Calculated properties

formula  space group  case  method  remark  result  experimental value
Ti3V2Si3  P6_3/mcm  W on the vanadium site, substitution level 1/8  MS2  -  N(E) within ~0.4 eV of EF 0.631 states/eV per atom  -
MgZn  P6_3/mmc  -  PBEsol  doubtful  N(E) within ~0.4 eV of EF 0.309 states/eV per atom  -
IrAl3  P6_3/mmc  Zn on the Al site (3-fold site), 16.7% Zn doping  LDA  -  N(E) within ~0.4 eV of EF 0.170 states/eV per atom  -
FeB-type YNi  Pnma  -  r2SCAN  -  N(E) within ~0.4 eV of EF 0.702 states/eV per atom  -
D011 NiAl3  -  -  MS2  -  N(E) within ~0.4 eV of EF 0.277 states/eV per atom  -
YTaC2  R-3m  -  LDA  -  N(E) within ~0.4 eV of EF 0.182 states/eV per atom  -
LiCoAs  P4/nmm  Ga on the Li site, 25% Ga doping  r2SCAN  -  N(E) within ~0.4 eV of EF 0.496 states/eV per atom; electron spin polarization in an energy window around EF 14.59 %; net spin magnetisation per cell 2.623 μB; largest on-site spin moment 0.671 μB  -
Rh3Te2  Cmcm  Br on the Te site (7-fold site), 25% Br doping  revPBE  -  N(E) within ~0.4 eV of EF 0.710 states/eV per atom  -
ScAg2Al  Fm-3m  neutral Ag vacancy, supercell of 32 atoms  PBE  -  N(E) within ~0.4 eV of EF 0.429 states/eV per atom  -
TaMo  Cmmm  -  PBE  -  N(E) within ~0.4 eV of EF 0.697 states/eV per atom  -
Ga3N2P  P6_3mc  C on the N site (site 1 of 2), 25% C doping  PBEsol  -  N(E) within ~0.4 eV of EF 0.124 states/eV per atom  -
TaWMo2Se8  Pmm2  -  GFN1-xTB (tight binding)  -  N(E) within ~0.4 eV of EF 0.304 states/eV per atom  -
PtCoNi2Al4  P4mm  -  revPBE  -  N(E) within ~0.4 eV of EF 0.442 states/eV per atom; electron spin polarization in an energy window around EF 5.20 %; largest on-site spin moment 0.520 μB  -
SnCdSe2  P4/mmm  Ga substituting for Cd, 1 in 8  r2SCAN  -  N(E) within ~0.4 eV of EF 0.171 states/eV per atom  -
PtPdSi2  P21/m  Ge substituting for Si (site 1 of 2), 12.5% Ge  rSCAN  -  N(E) within ~0.4 eV of EF 0.245 states/eV per atom  -
GeSi2C2Sn  P3m1  -  LAK  -  N(E) within ~0.4 eV of EF 0.096 states/eV per atom  -
ZrN  P6_3/mmc  O on the N site, substitution level 1/18  PBEsol  -  N(E) within ~0.4 eV of EF 0.276 states/eV per atom  -
pyrite-type PtBi2  Pa-3  -  PBEsol  -  N(E) within ~0.4 eV of EF 0.357 states/eV per atom  -
Pt3PdSi4  Pm  Ni on the Pt site (site 3 of 3), +1% biaxial strain in the (010) plane (indexed on the ordered cell), 8.33% Ni doping  PBEsol  -  N(E) within ~0.4 eV of EF 0.270 states/eV per atom  -
PdS2  Pbca  -  r2SCAN+D3(BJ)  doubtful  N(E) within ~0.4 eV of EF 0.168 states/eV per atom  -
pyrite-type NiAs2  Pa-3  -  PBE  -  N(E) within ~0.4 eV of EF 0.319 states/eV per atom  -
HfPt2Se3Te3  P3m1  La on the Hf site, substitution level 1/4  optB88-vdW  doubtful: the average over energy may be far from the value at the Fermi level itself, and can even change the other way  N(E) within ~0.4 eV of EF 0.241 states/eV per atom  -
Hf  Cmcm  -  PBEsol  -  N(E) within ~0.4 eV of EF 0.881 states/eV per atom; free-carrier plasma energy averaged over all directions 4.257 eV; direction-averaged ρλ 13.52 10⁻¹⁶ Ω m²  -
TaNbC2  P-6m2  +1.5% biaxial strain in the (0001) plane  PBE  -  N(E) within ~0.4 eV of EF 0.775 states/eV per atom  -
Ti2MoWS8  Pm  -  PBEsol  -  N(E) within ~0.4 eV of EF 0.291 states/eV per atom  -
TiTaAgAl3  Amm2  -  PBE  -  N(E) within ~0.4 eV of EF 0.492 states/eV per atom  -
pyrite-type IrO2  -  Ga on the Ir site, substitution level 1/8  r2SCAN  -  N(E) within ~0.4 eV of EF 0.573 states/eV per atom  -
Co2Pd  P-3m1  -1% biaxial epitaxial strain on (0001), i.e. {111} referred to the cubic parent cell  PBEsol  doubtful: the average over energy may be far from the value at the Fermi level itself, and can even change the other way  N(E) within ~0.4 eV of EF 0.977 states/eV per atom; electron spin polarization in an energy window around EF -56.70 %  -
FePtNi6  Fm-3m  Co substituting for Pt, 1 in 4  PBEsol  -  N(E) within ~0.4 eV of EF 1.178 states/eV per atom; electron spin polarization in an energy window around EF -54.87 %; net spin magnetisation per cell 28.23 μB; largest on-site spin moment 2.960 μB  -
fcc Au  -  -  WC  -  N(E) within ~0.4 eV of EF 0.295 states/eV per atom; Hill-averaged shear modulus GH 34.09 GPa; VRH-averaged elastic modulus E 96.58 GPa; single-crystal elastic constant C11 211.0 GPa; single-crystal elastic constant C12 184.1 GPa; single-crystal elastic constant C44 62.29 GPa  shear modulus 28.5 GPa (fcc), Young's modulus 77 GPa (298 K, commercial purity), C11 192.44 GPa (single crystal, 296.5 K), C12 164.5 GPa (single crystal), C44 42 GPa (fcc, 298 K)
La2YSe3  Immm  -  PBEsol  -  N(E) within ~0.4 eV of EF 0.552 states/eV per atom; free-carrier plasma energy averaged over all directions 5.360 eV; direction-averaged ρλ 12.29 10⁻¹⁶ Ω m²; ΔE_mix vs. Fm-3m LaSe and Fm-3m YSe 10.03 meV per atom  -
Ti8N5  P-4m2  O on the N site (site 2 of 4), substitution level 1/10  r2SCAN  -  N(E) within ~0.4 eV of EF 0.570 states/eV per atom  -